Task: estimate the HSE06 result for the (110) face of triclinic Y₃CuO₆ (yttrium copper oxide) (P-1) (5.8-Å-thick slab).
Answer: calculated lowest direct band-gap energy E_dir 2.580 eV